Simulation summary

compound; symmetry; functional; V/N [Å^3/atom]
trigonal Cd2MnO8Zn5; P3m1; SevenNet-0 (machine-learned potential); 13.7